orthorhombic Al6Ta3Hf2 (space group Cmmm); PET-OMAD-S (machine-learned potential); lowest optical phonon at the zone centre (negative if imaginary) 51.98 cm⁻¹